First-principles data

LaRh2Sb2 (P4/nmm, No. 129)
functional: r2SCAN
ρ_calc: 8.96 g cm⁻³
decomposition energy ΔE_d (compound minus competing phases): -22 meV/atom
cohesive energy per atom: 4.93 eV per atom
electronic DOS g(E_F): 0.58 per eV per atom

(010) Cu2InAlSe3S surface (P1, No. 1)
functional: r2SCAN
surface formation energy: 0.45 J/m²

In4Se3 (Pnnm, No. 58)
functional: r2SCAN
ρ_calc: 5.77 g cm⁻³
decomposition energy ΔE_d (compound minus competing phases): 18 meV/atom
cohesive energy per atom: 3.02 eV per atom

(111) ScCu2Al surface (Fm-3m, No. 225), slab: large
functional: r2SCAN
DFT-r2SCAN H2O adsorption energy: -1.01 eV
DFT-r2SCAN NH3 adsorption energy: -1.07 eV
H2O adsorption energy minus NH3 adsorption energy with the r2SCAN meta-GGA functional: 0.060 eV

Ag24FeP7Te32 (P1)
functional: r²SCAN+rVV10
remark: the magnetic order is undecided
magnetization M: 0.05 Bohr magnetons per atom

YHfF7 (P2_1, No. 4)
functional: r2SCAN
self-trapped hole level depth: 4.39 eV
self-trapping energy for holes: 2.06 eV

SrCu2S2 (I41/amd)
functional: HSE06
calculated energy band gap: 3.07 eV

Ta3O8 (Pmma)
functional: r2SCAN
equilibrium crystal shape (ECS) elongation: 1.22
ECS flatness: 1.06
fraction of the Wulff shape covered by the predominant {hkl} family: 50 %
surface energy weighted by Wulff facet area fractions: 0.724 J/m²
formation energy of a 5 nm nanoparticle: -2.777 eV per atom
sphericity (Wulff construction): 0.87

KLi2PS4 (I-42m, No. 121)
functional: DD-r²SCANH
difference between the lowest direct and fundamental band gaps (E_dir − E_g) in DD-r2SCANH: 0.00 eV

ReRu6Ga5 (Cmmm, No. 65)
functional: r2SCAN
formation energy per atom: -0.28 eV per atom

(10-1) ScHf3S6 surface (C2/m, No. 12)
functional: PBEsol
surface formation energy: 0.63 J/m²

triclinic CaSi2O5, Co interstitial defect (Co_i)
functional: r²SCAN, against HSE06's band edges
donor energy level below the bottom of the conduction band: 2.31 eV
E_A − E_V: 5.59 eV
ionisation energy of the defect's deepest level with respect to the closer band edge: 2.31 eV

Sm2Pd5Cu5 (Pmmm), (001) surface
functional: r2SCAN
surface formation energy: 1.53 J/m²

(11-1) LuMnSn2 surface (P2_1/m, No. 11)
functional: r2SCAN
remark: on (11−1), O next to Lu, H to Lu and Mn
dissociation barrier of adsorbed H2O (r2SCAN): 0.53 eV
energy of the H2O dissociation transition state with the r2SCAN functional: -0.422 eV

Mg2SnSi(SO4)6 (R3, No. 146)
functional: r²SCANh
calculated smallest direct band-gap energy E_g,dir: 5.11 eV
calculated E_g^SOC: 5.10 eV
ρ_calc: 3.07 g cm⁻³
decomposition energy ΔE_d (compound minus competing phases): 0 meV/atom

(30-2) Sc5C surface (C2/m, No. 12)
functional: r2SCAN
surface formation energy: 1.27 J/m²

hP12-WB2 (P63/mmc), (10-13) surface
functional: PBEsol
surface formation energy: 2.77 J/m²

HfCrSi (Pnma)
functional: r2SCAN
largest site-resolved magnetic moment: 2.52 μ_B
magnetization: 0.00 T
abs((N_↑ − N_↓)/(N_↑ + N_↓)) at E_F: 0.00 %
magnetic energy difference ΔE = E_other − E_FM (lowest-energy other order): -218 meV per magnetic atom

Mg2HgZnS4 (I-42m)
functional: r²SCAN+rVV10
ΔE for the lowest-energy site swap of two unlike atoms: 0.03 eV

HfTi4N4 (I4/m, No. 87)
functional: PBEsol
G-modulus: 145 GPa
Young's modulus: 365 GPa

CaPd2AsP (I4/mmm, No. 139)
functional: r2SCAN
average volume per atom: 18.0 Å³ per atom

CsTl5Bi2 (Immm, No. 71)
functional: r2SCAN
formation energy per atom: -0.13 eV per atom

Pd6S (P-31c, No. 163)
functional: RPBE
O adsorption energy (RPBE): 1.326 eV

Ag2CdSnSeS3 (Cm, No. 8)
functional: HSE06
calculated smallest direct band-gap energy E_g,dir: 1.11 eV
calculated E_g^SOC: 1.10 eV